DFT results

Q: What does HSE06 give for NaSrYCl6 in P-31c, no. 163?
A: The calculated electronic band gap is 6.26 eV.

Q: What does HSE06 give for Ni17O4(AsO6)2(AsO4)4 in P2/m, no. 10?
A: The calculated electronic band gap is 3.78 eV.

Task: estimate the HSE06 result for Sr8As5Cl in I-4.
Answer: calculated electronic band gap 1.82 eV

Q: What does r²SCAN+rVV10 give for C5H6N6 in P2/c, no. 13?
A: The calculated electronic band gap is 5.01 eV.

Task: estimate the HSE06 result for Ag3Sc3NpS8 in R-3m, no. 166.
Answer: calculated electronic band gap 2.06 eV

Q: What does HSE06 give for CuHPO3·2H2O in P21/c?
A: The calculated electronic band gap is 4.40 eV.

Task: estimate the HSE06 result for Ca3Cu2Si4O14 in C2/c, no. 15.
Answer: calculated electronic band gap 2.33 eV

Task: estimate the HSE06 result for KInPu2Cl8 in P2/m, no. 10.
Answer: calculated electronic band gap 2.27 eV